Li2Fe5F12 (C2/m) by DFT (PBE) → mass density 3.84 g/cm3, formation energy ΔEcp relative to the most competing phases 94 meV/atom, crystal binding energy relative to isolated atoms 4.30 eV atom⁻¹
tetragonal scandium nickel phosphide ScNi₄P₂ (P4₂/mnm) by DFT (r2SCAN) → mass density 6.75 g/cm3, formation energy ΔEcp relative to the most competing phases -34 meV/atom, crystal binding energy relative to isolated atoms 5.06 eV atom⁻¹, N(EF) 0.68 per eV per atom
NiBi2 (Pnma) by r2SCAN+rVV10 → mass density 11.30 g/cm3, formation energy ΔEcp relative to the most competing phases 13 meV/atom, crystal binding energy relative to isolated atoms 3.32 eV atom⁻¹, N(EF) 0.44 per eV per atom
cubic Fe-Rh-Al compound FeRh₄Al₃ (Im3̄m) by DFT (PBE) → mass density 8.43 g/cm3, formation energy ΔEcp relative to the most competing phases -17 meV/atom, crystal binding energy relative to isolated atoms 5.61 eV atom⁻¹, N(EF) 0.40 per eV per atom